r2SCAN meta-GGA run on amorphous multicomponent oxide with In, Ga and Zn cations in a mole ratio of 1:3:2, Ga atom (bonded to 5 O; 2.86 Å from the defect) at interstitial H (charge -1; as H on metal; nearest metals Zn at 1.6 Å, Ga at 2.2 Å, Zn at 2.7 Å, Ga at 2.9 Å and In at 3.0 Å) (remark: such values missed their lab check; a learned potential made the glass; usually not the lowest form at this charge) finished: NQCC C_Q for Ga-71 = -11.9 MHz, asymmetry parameter η of the electric field gradient tensor = 0.66
HSE06 on r²SCAN geometries run on a-Ga2O3, Ga atom (bonded to 4 O; 3.91 Å from the defect) at an O vacancy holding one H (charge +1; as H on metal; the missing O was bonded to 3 Ga; nearest metals Ga at 1.7 Å, Ga at 1.9 Å, Ga at 2.1 Å, Ga at 3.3 Å and Ga at 3.4 Å) (remark: such values missed their lab check; a learned potential made the glass) finished: NQCC C_Q for Ga-71 = 10.1 MHz
HSE06 on r²SCAN geometries run on amorphous multicomponent oxide with In, Ga and Zn cations in a mole ratio of 1:2:1, Ga atom (bonded to 4 O; 3.63 Å from the defect) at interstitial H (charge -1; as H on metal; nearest metals Zn at 1.5 Å, Ga at 2.1 Å, In at 3.3 Å, Zn at 3.4 Å and Ga at 3.5 Å) (remark: such values missed their lab check; a learned potential made the glass; usually not the lowest form at this charge; includes a lasting rearrangement of the glass) finished: NQCC C_Q for Ga-71 = 16.3 MHz
HSE06 on r²SCAN geometries run on a-InGaZnO4, Ga atom (bonded to 4 O; 3.77 Å from the defect) at interstitial H (charge -1; as H on metal; nearest metals Zn at 1.6 Å, In at 2.0 Å, Zn at 2.5 Å, Zn at 2.5 Å and Ga at 3.0 Å) (remark: such values missed their lab check; a learned potential made the glass; usually not the lowest form at this charge) finished: NQCC C_Q for Ga-71 = 20.0 MHz
r²SCAN with semicore states run on amorphous In-Ga-Zn oxide (In:Ga:Zn = 2:2:1), Ga atom (bonded to 4 O at 1.80 to 1.87 Å), defect-free, quenched sample 4 (remark: such values missed their lab check; a learned potential made the glass) finished: NQCC C_Q for Ga-71 = 14.8 MHz
LAK on r²SCAN geometries run on amorphous multicomponent oxide with In, Ga and Zn cations in a mole ratio of 2:1:1, Ga atom (bonded to 4 O; 2.67 Å from the defect) at an O vacancy holding one H (charge +1; as H on metal; the missing O was bonded to 2 In and 1 Ga; nearest metals In at 2.1 Å, In at 2.4 Å, Zn at 2.6 Å, Ga at 2.7 Å and Zn at 3.1 Å) (remark: such values missed their lab check; a learned potential made the glass; the sign means little, as η is near 1) finished: NQCC C_Q for Ga-71 = -29.2 MHz
r2SCAN meta-GGA run on In-Ga-O in the amorphous phase (In:Ga at. ratio 1:5), Ga atom (neighbours O at 1.93, 1.94, 1.97 and 2.03 Å; H at 1.58 Å; nearest metal Ga at 2.73 Å; 1.58 Å from the defect) at an O vacancy holding two H (charge 0; as two H on metals; the missing O was bonded to 3 Ga; nearest metals Ga at 2.0 Å, Ga at 2.0 Å, Ga at 2.5 Å, Ga at 3.2 Å and Ga at 3.6 Å) (remark: such values missed their lab check; a learned potential made the glass; the sign means little, as η is near 1) finished: NQCC C_Q for Ga-71 = -28.9 MHz, asymmetry parameter η of the electric field gradient tensor = 0.96
r2SCAN meta-GGA run on amorphous multicomponent oxide with In, Ga and Zn cations in a mole ratio of 2:1:2, Ga atom (with a share of the trapped electrons; neighbours O at 1.90, 1.91 and 1.92 Å; nearest metal Ga at 2.57 Å; 1.36 Å from the defect) at an O vacancy (charge 0; the missing O was bonded to 2 Ga and 1 Zn; nearest metals Ga at 1.4 Å, Ga at 1.7 Å, Zn at 2.0 Å, Zn at 3.0 Å and In at 3.2 Å) (remark: such values missed their lab check; a learned potential made the glass) finished: NQCC C_Q for Ga-71 = 15.6 MHz, asymmetry parameter η of the electric field gradient tensor = 0.61
r2SCAN meta-GGA run on Ga-Zn-O in the amorphous phase (Ga:Zn at. ratio 5:1), Ga atom (bonded to 5 O; 3.81 Å from the defect) at interstitial H (charge -1; as H on metal; nearest metals Ga at 1.6 Å, Ga at 2.4 Å, Ga at 2.9 Å, Ga at 3.0 Å and Zn at 3.1 Å) (remark: such values missed their lab check; a learned potential made the glass; usually not the lowest form at this charge) finished: NQCC C_Q for Ga-71 = 25.7 MHz, asymmetry parameter η of the electric field gradient tensor = 0.37
LAK on r²SCAN geometries run on amorphous multicomponent oxide with In, Ga and Zn cations in a mole ratio of 1:4:1, Ga atom (bonded to 5 O at 1.87 to 2.06 Å), pristine structure from quench run 2 (remark: such values missed their lab check; a learned potential made the glass) finished: NQCC C_Q for Ga-71 = 11.0 MHz
HSE06 on r²SCAN geometries run on In-Ga-O in the amorphous phase (In:Ga at. ratio 2:1), Ga atom (bonded to 5 O at 1.86 to 2.04 Å), pristine structure from quench run 2 (remark: such values missed their lab check; a learned potential made the glass) finished: NQCC C_Q for Ga-71 = 8.3 MHz
LAK on r²SCAN geometries run on amorphous multicomponent oxide with In, Ga and Zn cations in a mole ratio of 3:1:2, Ga atom (bonded to 4 O; 2.33 Å from the defect) at interstitial H (charge -1; as a hydroxyl; nearest metals Ga at 2.3 Å, In at 2.7 Å, In at 2.7 Å, Zn at 3.1 Å and In at 3.2 Å) (remark: such values missed their lab check; a learned potential made the glass; metals trap two of the electrons, and in HSE06 such forms are almost never as stable as charge +1; includes a lasting rearrangement of the glass) finished: NQCC C_Q for Ga-71 = 16.8 MHz
r²SCAN with semicore states run on amorphous multicomponent oxide with In, Ga and Zn cations in a mole ratio of 1:1:4, Ga atom (bonded to 4 O at 1.82 to 1.89 Å), pristine structure from quench run 2 (remark: such values missed their lab check; a learned potential made the glass) finished: NQCC C_Q for Ga-71 = 13.0 MHz
LAK on r²SCAN geometries run on amorphous multicomponent oxide with In, Ga and Zn cations in a mole ratio of 1:3:6, Ga atom (neighbours O at 1.82, 1.87, 1.92 and 2.06 Å; H at 1.71 Å; nearest metal Zn at 2.92 Å; 1.71 Å from the defect) at interstitial H (charge -1; as H on metal; nearest metals Ga at 1.7 Å, Zn at 1.8 Å, Ga at 2.2 Å, Ga at 2.6 Å and In at 3.5 Å) (remark: such values missed their lab check; a learned potential made the glass; usually not the lowest form at this charge) finished: NQCC C_Q for Ga-71 = 13.5 MHz, asymmetry parameter η of the electric field gradient tensor = 0.84
r²SCAN with semicore states run on amorphous Ga-Zn oxide (Ga:Zn = 2:1), Ga atom (bonded to 4 O at 1.83 to 1.85 Å), defect-free, quenched sample 2 (remark: such values missed their lab check; a learned potential made the glass) finished: NQCC C_Q for Ga-71 = 9.8 MHz
LAK on r²SCAN geometries run on amorphous multicomponent oxide with In, Ga and Zn cations in a mole ratio of 3:2:1, Ga atom (bonded to 5 O at 1.86 to 2.09 Å), pristine structure from quench run 1 (remark: such values missed their lab check; a learned potential made the glass) finished: NQCC C_Q for Ga-71 = -11.8 MHz